surface-bound Ir(CH$_3$C(O)CHC(CH$_2$)O)(C$_2$H$_4$)$_2$ on iridium (100) by rev-vdW-DF2 (remark: a bond is so stretched that an adsorbate may be little more than its pieces) -> shortest bond between an Ir atom of the adsorbate and an Ir atom of the surface 2.62 Å, shortest adsorbate-to-substrate C–Ir bond distance 2.12 Å, shortest adsorbate-to-substrate H–Ir bond distance 1.83 Å, shortest adsorbate-to-substrate O–Ir bond distance 2.12 Å, longest iridium-carbon bond length in the adsorbate 2.18 Å, d$_{max}$(C-C) within the adsorbate 1.50 Å